First-principles data

AlAgMg (space group Imma, no. 74) | DFT-r2SCAN | 4d-projected local density of states at the Fermi level per eV per silver atom: 0.035 | 3p-projected local density of states at the Fermi level per eV per aluminum atom: 0.27
SnAuNb₂ (space group P4/mmm, no. 123) | DFT-r2SCAN | calculated energy band gap: 0.0 eV
EuIr2 (space group Fd-3m) | r2SCAN+U | bandwidth of the spin-wave dispersion: 31 meV
C14H17N3O3 (space group P-1) | r2SCAN + SOC | hole-band spin splitting: 0.00 meV | linear spin-splitting coefficient for holes: 0.00 eV Å | conduction-electron spin splitting: 0.00 meV | k-linear conduction-band spin-splitting coefficient: 0.00 eV Å